## rearranged fluorinated h-La2O3(0001) (with F) with 2.5 nm⁻² of O each swapped for 2 F, 1.20 nm² surface cell
rev-vdW-DF2//r2SCAN+rVV10 results
remark: a rebuilt layer, which a real surface needn't reach
vacuum level shift relative to the unmodified surface, referenced to the electrostatic potential deep in the slab: 0.17 eV

## initially clean anatase TiO2(001) after adsorption of 0.8 HF/nm², 1.28 nm² surface cell
HSE06//r2SCAN+rVV10 results
remark: a rebuilt layer, which a real surface needn't reach; the starting surface has a lower form
vacuum level shift relative to the unmodified surface, referenced to the electrostatic potential deep in the slab: 0.52 eV